The reaction BH2* → BH* + H* (decomposition of an adsorbed fragment; the group's H moves to a surface C atom that is bonded to its site) at the two atoms of one dimer (C-BH2 and bare C) on otherwise H-covered diamond(001)-2×1 (1.01 nm² cell) was studied in r²SCAN+rVV10 (remark: other bonds change too; the surface rearranged as it relaxed), where its zero-point vibrational energy (ZPVE) correction to the reaction energy equals 0.02 eV.
Within r²SCAN with HSE06 band edges, Bi-site La in Aurivillius-phase Ta2Bi2SrO9 in Cmc2_1 (μi = μi(pure element) for every species) (remark: not checked against measurements) is found to have a defect formation energy at mid-gap of -6.15 eV and a stable charge state q at midgap EF of 0.00 e.
the reaction Rh(hfac)(CO)2* → Rh(hfac)(CO)* + CO* on Rh(111) precovered with 10.2 Si per nm² (1.57 nm² cell, hfac: hexafluoroacetylacetonate) was studied in harmonic transition-state theory on RPBE//rev-vdW-DF2 (remark: the surface itself rearranges; the barrier may be too high, as the path starts above the reactants' lowest state; may be too fast, as any rise to the separated fragments isn't counted), where its log10 of the forward rate constant in s⁻¹ at 200 °C equals 6.6, its log10 of the forward rate constant in s⁻¹ at 300 °C equals 8.0 and its log10 of the forward rate constant in s⁻¹ at 400 °C equals 9.0.
the reaction SiH4* + F* → SiH3* + HF* on Mo(321) precovered with 10.8 F per nm² (simulation cell of 1.11 nm² in the surface plane) was studied in RPBE//rev-vdW-DF2 (remark: the layer rearranges into a higher form than its reference, and a lower one may exist), where its ETS − E(separately adsorbed products) equals 1.29 eV.
Within LAK on r²SCAN geometries, an O atom (bonded to 1 In and 3 Zn; 1.58 Å from the defect) at an O vacancy with one H 3.7 Å away (charge +1; as H on metal; the missing O was bonded to 3 In and 2 Zn; the metals nearest to the vacant site are Zn at 2.2 Å, In at 2.2 Å, In at 2.3 Å, In at 2.5 Å and Zn at 2.5 Å) in amorphous multicomponent oxide with In, Ga and Zn cations in a mole ratio of 2:1:3 (remark: such values missed their lab check; a learned potential made the glass) is found to have a ¹⁷O quadrupole coupling C_Q (eQV_zz/h) of -3.12 MHz.
One N2 molecule in amorphous ZrSiO4 (at one cell's lowest site, centred 2.61 Å from the nearest atom of the undisturbed glass, closest contact N to O 2.65 Å) was studied in r²SCAN+rVV10 (remark: not checked against measurements; a learned potential made the glass), where its solution energy E_sol (gas-phase reference, negative = bound) equals -0.19 eV and its zero-point energy correction to the solution energy equals 0.04 eV.
the reaction H2O* → OH* + H* on Ru(0001) precovered with 1.9 chd per nm² (1.59 nm² cell, chd: 1,3-cyclohexadiene) was studied in rev-vdW-DF2 (remark: not checked against measurements), where its reaction energy at infinite separation of the adsorbed species equals -0.61 eV.
Within DD-RSH-CAM, Al-site Ti in Al3InAs4 in P-43m (ordered alloy) (remark: this method missed its lab check) is found to have a highest stable charge state of 1 e and a lower limit of the stable charge states of -1 e.
A Ta interstitial defect in C-type Sc2O3 was studied in DD-RSH-CAM (remark: a lower state may be missing; this method missed its lab check), where its highest stable charge state equals 5 e and its lower limit of the stable charge states equals -1 e.
Within HSE06 on r²SCAN geometries, an In atom (bonded to 5 O and 1 H; to 6 O without the defect; 2.10 Å from the defect) at an O vacancy with one H 2.6 Å away (charge -1; as H on metal; the missing O was bonded to 2 In and 1 Zn; the metals nearest to the vacant site are In at 1.5 Å, In at 1.9 Å, Zn at 3.3 Å, Zn at 3.4 Å and Zn at 3.5 Å) in InGaZnO4 in a low-density amorphous state at 5.53 g/cm³ (remark: such values missed their lab check, which had only other elements; a learned potential made the glass; the structure isn't a minimum in HSE06; metals trap two of the electrons, and in HSE06 such forms are almost never as stable as charge +1) is found to have a quadrupole coupling constant C_Q of ¹¹⁵In of 157 MHz.
the first intermediate in the aqueous cleavage of the Si-N bond of Si(OH)3-N(SiH3)2 (a cluster model of silicon nitride) by H2O2 (keeping its O-O bond) (3 further explicit waters, etchant at 1 mol/L, associative path; at this point: adduct) was studied in B3LYP-D4/C-PCM, where its Si–N distance to the leaving group equals 1.762 Å.
Within r²SCAN+rVV10, the etch step (*O)3Si(OCH3) + H2O(g) → (*O)2Si(OCH3)(OH) + *OH (H2O breaking the Si-O back bond) on low-cristobalite SiO2(101) with 4.9 OCH3 per square nanometre (periodic slab with a lateral area of 1.63 nm²) is found to have a ZPE correction to the activation energy from the adsorbed state of -0.08 eV, a zero-point energy correction to the TS energy with respect to the isolated reactants of 0.01 eV, a ZPE(adsorbed reactant state) − ZPE(separated reactants) of 0.09 eV and a zero-point energy correction to the reaction energy relative to the separated reactants of 0.10 eV.
Within LAK on r²SCAN geometries, an O atom (bonded to 1 In, 1 Ga and 2 Zn; 2.63 Å from the defect) at an O vacancy (charge 0; the missing O was bonded to 1 In, 1 Ga and 2 Zn; nearest metals Ga at 1.4 Å, Zn at 1.6 Å, Zn at 1.7 Å, In at 2.7 Å and Zn at 3.3 Å) in amorphous multicomponent oxide with In, Ga and Zn cations in a mole ratio of 5:1:6 (remark: such values missed their lab check; a learned potential made the glass) is found to have a ¹⁷O quadrupole coupling C_Q (eQV_zz/h) of -2.45 MHz.
A B substitutional complexed with a F interstitial defect in diamond-cubic Ge (at the measured lattice, charge 0, Cs symmetry, local vibrational mode: the highest of 4, mainly a stretch of F-B) was studied in RPBE, where its vibrational wavenumber in the harmonic approximation using a cell with 64 sites and a single k point equals 718 1/cm.
P-site Ga in zinc-blende InP (charge -1, spin 1/2, about C1 symmetry, nucleus: In with 1 Ga at 2.52 Å and 3 P at 2.58 to 2.59 Å, 2.52 Å from the atom with the most spin) was studied in HSE06, where its ∫(ρ↑ − ρ↓) dV over the atom's Voronoi cell equals 0.003 electrons, its net s-electron spin within the atom's projector augmented-wave sphere equals -0.005 electrons, its p-projected spin magnetization within the atom's PAW sphere equals -0.004 electrons and its d contribution to the site's PAW-sphere spin magnetisation equals 0.006 electrons.
Cl_S at the Zn core of the 30° Shockley partial dislocation in ZnS in F-43m (Burgers vector 1/6⟨112⟩, line along ⟨110⟩, glide plane (111), core structure: glide set, unreconstructed, one defect per 15.2 Å of line) was studied in r2SCAN, where its shortest interatomic distance to Cl at the core in charge state +1 equals 2.41 Å, its Löwdin charge on Cl at the dislocation core in charge state +1 equals -0.64 e, its distance r from the core center, most stable site, charge state +1 equals 5.2 Å and its Voronoi excess volume, before segregation, of its most favourable core site at charge +1 equals 0.0 %.
MoF6 adsorbed on bare hexagonal La2O3(0001) (coverage 0.83 per nm², intact) was studied in r²SCAN+rVV10 (remark: not checked against measurements; partly dissociated, with a bond stretched by over 18%; at best metastable, as a reacted form is lower in r2SCAN+rVV10; a bond of the surface opens), where its adsorption energy (negative if bound) equals -3.05 eV.
Al(CH3)2Cl adsorbed on Al/Ir-terminated IrAl(110) precovered with 2.9 CH2CHCH2 per nm² (1.02 nm² cell) was studied in rev-vdW-DF2 (remark: this method missed its lab check on clean surfaces), where its adsorption energy E_ads (negative = bound) equals -1.76 eV and its change in adsorbate binding energy from the clean surface (positive = weakened, negative = strengthened) equals 0.17 eV.
The ligand transfer F* + SiCl(CH3)3 → Cl* + SiF(CH3)3, which hands Cl to a top Ga atom (originally bonded to 3 F and 2 O) on fluorinated β-Ga2O3 (010) surface with an F coverage of 11.6 nm⁻² (lateral cell area of 1.37 nm²) was studied in rev-vdW-DF2//r²SCAN+rVV10 (remark: r2SCAN+rVV10 missed its lab check on barriers; a more strongly bound state lies off this path; the surface is metastable, as it has a lower form), where its overall barrier including desorption (largest rise from any state to a later one) equals 0.68 eV.
Within r²SCAN-D4//ωB97X-D3(BJ), the reaction of BI(CH3)2 with HI to form BI2CH3 and CH4 in the gas phase (remark: the same calculation in ωB97M-V missed its lab check on activation energies) is found to have a singlet TS enthalpy relative to isolated reactants (T = 298 K) of 76.7 kJ mol⁻¹.
Within optB88-vdW//rev-vdW-DF2, Al(acac)(CH3)2 adsorbed on Pt(111) (acac: acetylacetonate) (remark: the same calculation in rev-vdW-DF2 missed its lab check; a bond is so stretched that an adsorbate may be little more than its pieces; some starts fell apart, so it may be short-lived) is found to have an adsorption energy E_ads (negative = bound) of -1.72 eV and a formation energy referenced to solid Al and gas-phase CH4, H2O and H2 of 2.59 eV.
Within optB88-vdW//rev-vdW-DF2, the reaction Ir(CH2CHCH2)3(g) → Ir(s) + 3 CH2CCH2(g) + 3/2 H2(g) (remark: this method missed its lab check, putting depositions too far uphill) is found to have a ΔE_elec of reaction of 3.25 eV, a reaction free energy at 200 °C with each gas at 1 bar of 0.03 eV, a reaction free energy at 300 °C with each gas at 1 bar of -0.53 eV and a reaction free energy at 400 °C with each gas at 1 bar of -1.08 eV.
an extra Co atom in amorphous ZrSiO4 (charge +1, mean over cells' lowest sites) was studied in r2SCAN (remark: this method missed its lab check; a learned potential made the glass), where its d_min(Co–X), X = any neighbouring atom equals 1.91 Å.
Be-site Fe in wurtzite BeO was studied in DD-RSH-CAM (remark: less sure for a partly filled d or f shell; the host's gap may be too wide; this method missed its lab check), where its donor level (+1/0) above Ev equals 5.10 eV, its donor level (+1/0) below Ec equals 6.57 eV, its acceptor level (0/-1) above Ev equals 9.05 eV, its acceptor level (0/-1) below Ec equals 2.61 eV, its double acceptor level (-1/-2) above Ev equals 10.79 eV and its double acceptor level (-1/-2) below Ec equals 0.88 eV.